First-principles data

At the r²SCAN level, a neutral C interstitial defect in Ti4Rh3 in R-3, #148 (cell size N_atoms = 28) shows a largest atomic shift in the host crystal of 0.479 angstrom.

At the HSE06 level, the (001) surface of Hf5Bi4 in I4/m (5.7 Å film) shows an E_vac − EF of 4.33 eV.

At the HSE06 level, LaZnPS(11-20) in R-3m, #166 (10.8 Å thick film) shows an avg. NN distance rNN of 2.553 angstrom, a z_max − z_min of the slab's atomic positions of 9.715 angstrom and a minimum nearest-neighbour distance of 2.356 angstrom.

According to GAM, Zn incorporated on the Mg sublattice in MgSc2Ni in P4/mmm, #123 (1 of 8 replaced) (remark: doubtful: it includes the strain energy of another functional's geometry) has a substitution energy E_sub of -0.55 eV.

According to r²SCAN, Mg3Y3Pd2Au(10-10) in P-62m, #189 (19.3 Å thick film) has a DOS near EF (about ±0.2 eV) of 0.782 states/eV per atom.

At the r2SCAN+rVV10 level, CaBi2O4 in C2/m shows a ΔEf of -1.90 eV/atom.

At the HSE06 level, In3P2Sb(1 1 0) in Cmc2_1, #36 (12.7 Å thick film) shows an E_surf of 0.45 J/m².

At the LDA level, the (100) surface of Sc4AsTe3 in I4/mmm (8.5 Å film) shows an E_vac − EF of 3.62 eV.

At the r²SCAN level, Lu2O2Se in P6_3/mmc, #194 shows a conduction-band effective mass of 0.42 m_e.

According to HSE06, the (100) surface of FeCoPd2 in I4/mmm (3.7 Å film) has a calculated electronic band gap of 0.00 eV.

According to GGA-PBEsol, PdAu4Ag4(1 0 0) in I4/mmm, #139 (8.6 Å thick film) has an E_vac − EF of 4.75 eV.

At the GGA-PBEsol level, Al substituting for Sn in MgSc2Sn in P4/mmm (1 in 8) shows a DOS near EF (about ±0.4 eV) of 0.932 states/eV per atom.